Computed values

the Y-Pd-Al compound Y<sub>2</sub>PdAl<sub>6</sub> (space group P-3m1) was studied in r2SCAN meta-GGA, where its Pd–Al nearest-neighbor distance equals 2.56 Å and its Y–Al nearest-neighbor distance equals 3.09 Å.
the barium lead zinc fluoride BaPbZn<sub>2</sub>F<sub>8</sub> (space group I-4) was studied in r2SCAN meta-GGA, where its Zn–F nearest-neighbor distance equals 1.92 Å, its Pb–F nearest-neighbor distance equals 2.54 Å and its Ba–F nearest-neighbor distance equals 2.63 Å.
Within r2SCAN meta-GGA, β-MgPd<sub>3</sub> is found to have a Mg–Pd nearest-neighbor distance of 2.78 Å.
the copper nickel platinum oxide CuNiPtO<sub>4</sub> (space group Imma) was studied in r²SCAN+U, where its Cu–O nearest-neighbor distance equals 1.93 Å, its Pt–O nearest-neighbor distance equals 2.01 Å and its Ni–O nearest-neighbor distance equals 2.02 Å.
Within r²SCAN+rVV10, Pd<sub>2</sub>Se<sub>3</sub>S (space group C2/m) is found to have a Pd–S nearest-neighbor distance of 2.42 Å and a Pd–Se nearest-neighbor distance of 2.51 Å.
Within r²SCAN+rVV10, the rubidium thallium aluminum antimonide Rb<sub>2</sub>TlAlSb<sub>2</sub> (space group Ibam) is found to have an Al–Sb nearest-neighbor distance of 2.75 Å, a Tl–Sb nearest-neighbor distance of 3.37 Å and a Rb–Tl nearest-neighbor distance of 3.63 Å.
Within r²SCAN+U, the lanthanum copper titanium oxide LaCu<sub>3</sub>Ti<sub>4</sub>O<sub>12</sub> (space group Im-3) is found to have a Ti–O nearest-neighbor distance of 1.97 Å, a Cu–O nearest-neighbor distance of 2.01 Å and a La–O nearest-neighbor distance of 2.61 Å.
Within r2SCAN meta-GGA, the Sr-Ca-Zn compound SrCa<sub>4</sub>Zn<sub>2</sub> (space group P2<sub>1</sub>/m) is found to have a Ca–Zn nearest-neighbor distance of 3.08 Å and a Sr–Zn nearest-neighbor distance of 3.35 Å.
Within r2SCAN meta-GGA, Ce<sub>2</sub>AgP<sub>2</sub>N (space group C2/m) is found to have a shortest P–P distance of 2.19 Å, a Ce–N nearest-neighbor distance of 2.30 Å and an Ag–P nearest-neighbor distance of 2.45 Å.
Na<sub>4</sub>PbGe<sub>2</sub>Se<sub>6</sub> (space group C2) was studied in r²SCAN+rVV10, where its Ge–Se nearest-neighbor distance equals 2.36 Å, its Na–Se nearest-neighbor distance equals 2.97 Å and its Pb–Se nearest-neighbor distance equals 3.09 Å.
the Pt-Cu-Zn compound PtCu<sub>2</sub>Zn (space group I-4m2) was studied in r2SCAN meta-GGA, where its shortest Cu–Cu distance equals 2.62 Å, its Pt–Cu nearest-neighbor distance equals 2.62 Å and its Pt–Zn nearest-neighbor distance equals 2.62 Å.
Within r²SCAN+rVV10, the radium telluride RaTe<sub>3</sub> (space group P-42<sub>1</sub>m) is found to have a shortest Te–Te distance of 2.80 Å and a Ra–Te nearest-neighbor distance of 3.68 Å.